1. O vacancy with added N near the amorphous Al₂O₃/amorphous InGa₃Zn₂O₈ interface, a-InGa₃Zn₂O₈ side of interface 1, d = 1.1 Å: HISS (remark: one site in one model; a lower structure may be missing; includes a wider rearrangement of the stack; not checked against measurements) energy required to remove the N atom to a free neutral atom at fixed defect charge +2 2.23 eV
2. O vacancy with added N near the amorphous Al₂O₃/amorphous InGaZn₄O₇ interface, a-InGaZn₄O₇ side of interface 1, d = 1.0 Å: r²SCAN (remark: one site in one model; a lower structure may be missing; includes a wider rearrangement of the stack; not checked against measurements) energy required to remove the N atom to a free neutral atom at fixed defect charge +2 2.54 eV, binding energy of N relative to a free N atom (positive if bound), Fermi level at the VBM of amorphous InGaZn₄O₇ 2.70 eV
3. O vacancy with added N near the amorphous HfO₂/amorphous InGa₃Zn₂O₈ interface, a-HfO₂ side of interface 1, d = 1.0 Å: HISS (remark: one site in one model; not checked against measurements) energy required to remove the N atom to a free neutral atom at fixed defect charge 0 6.05 eV
4. O vacancy with added N near the amorphous Al₂O₃/amorphous InGaZnO₄ interface, a-Al₂O₃ side of interface 2, d = 1.4 Å: r²SCAN (remark: one site in one model; a nearby site is lower; a lower state of another sort isn't counted; a lower structure may be missing; not checked against measurements) binding energy of N relative to a free N atom (positive if bound), Fermi level at the VBM of amorphous InGaZnO₄ 1.01 eV, binding energy Eb referenced to an isolated N atom, positive for a bound state, for the Fermi level at the middle of the amorphous InGaZnO₄ band gap 2.52 eV, dissociation energy for release of a free N atom, EF = E_CBM of a-InGaZnO₄ 4.19 eV
5. O vacancy with added N near the amorphous HfO₂/amorphous In₃GaZn₂O₈ interface, a-In₃GaZn₂O₈ side of interface 1, d = 2.9 Å: r²SCAN (remark: one site in one model; includes a wider rearrangement of the stack; a lower structure may be missing; not checked against measurements) energy required to remove the N atom to a free neutral atom at fixed defect charge +2 1.60 eV, binding energy Eb referenced to an isolated N atom, positive for a bound state, for the Fermi level at the middle of the amorphous In₃GaZn₂O₈ band gap 1.60 eV, dissociation energy for release of a free N atom, EF = E_CBM of a-In₃GaZn₂O₈ 3.15 eV
6. an O vacancy with added N near the interface of amorphous SiO2 on amorphous InGaZnO4, 0.8 Å into the amorphous InGaZnO4 from interface 1: r²SCAN (remark: one site in one model; a lower structure may be missing; the passivant doesn't stay bonded at the defect; includes a wider rearrangement of the stack; an unsure charge correction; its depth differs with its charge; not checked against measurements) binding energy of N relative to a free N atom (positive if bound), Fermi level at the VBM of amorphous InGaZnO₄ 5.21 eV, binding energy Eb referenced to an isolated N atom, positive for a bound state, for the Fermi level at the middle of the amorphous InGaZnO₄ band gap 3.70 eV
7. O vacancy with added N near the amorphous HfO₂/amorphous InGaZn₄O₇ interface, a-InGaZn₄O₇ side of interface 2, d = 0.9 Å: HISS (remark: one site in one model; not checked against measurements) energy required to remove the N atom to a free neutral atom at fixed defect charge 0 3.69 eV, dissociation energy for release of a free N atom, EF = E_CBM of a-InGaZn₄O₇ 5.00 eV
8. nitrogen-decorated oxygen vacancy close to the a-Al₂O₃/bixbyite-In₂O₃(001) interface, 4.7 Å away from interface 1, within the bixbyite In₂O₃: HSE (remark: one site in one model; not checked against measurements) energy required to remove the N atom to a free neutral atom at fixed defect charge +2 1.71 eV, energy required to remove the N atom to a free neutral atom at fixed defect charge +1 2.59 eV, energy required to remove the N atom to a free neutral atom at fixed defect charge 0 3.83 eV, N binding energy (relative to the isolated atom, positive means bound) with the electron chemical potential at the VBM of In₂O₃ (bixbyite) 3.07 eV, nitrogen binding energy referenced to the isolated atom (Fermi energy at the center of the bixbyite In₂O₃ bandgap, positive if favorable) 1.77 eV, energy cost of removing the bound N as a free atom with EF at the conduction band edge of bixbyite-phase In₂O₃ 4.44 eV
9. O vacancy with added N near the amorphous Al₂O₃/amorphous In₃GaZn₂O₈ interface, a-In₃GaZn₂O₈ side of interface 2, d = 0.6 Å: HISS (remark: one site in one model; a lower structure may be missing; not checked against measurements) dissociation energy for release of a free N atom, EF = E_CBM of a-In₃GaZn₂O₈ 5.89 eV